Zr5SnSb3 (zirconium tin antimonide) [P63/mcm, hexagonal], (10-11) facet by r2SCAN -> E_surf 1.22 J/m2